First-principles data

bare Ru(0001) surface, Ru atom (in C8H10O2Ru; bonded to 6 C, and to 2 Ru of the surface) of the adsorbed product of the step Ru(dmbd)(CO)3 → Ru(dmbd)(CO)2* + CO* (dmbd = 2,3-dimethylbutadiene), 0.99 nm⁻² coverage; PBEsol ΔSCF on r²SCAN+rVV10 geometries (remark: its lab check passed, but had no case like this; the product may have lower forms; less sure for a transition metal in a compound); binding energy Eb of the ruthenium 3d5/2 level with respect to the Fermi energy after calibration to one experimental line: 280.03 eV; Ru 3d5/2 binding energy shift relative to the substrate peak: 0.04 eV
bare RuAl(110), surface Ru atom (bonded to 6 Al and 4 Ru, and to Cl of the adsorbate; 0.2 Å above the adsorbate-free surface's top heavy atom; one of 4 alike) beside intact adsorbed WCl5, coverage 1.00 per nm²; RPBE ΔSCF on r²SCAN+rVV10 geometries (remark: its lab check passed, but had no case like this; its calibration, in a metal, may not carry over; at best metastable, as a reacted form is lower); binding energy Eb of the ruthenium 3d5/2 level with respect to the Fermi energy after calibration to one experimental line: 278.93 eV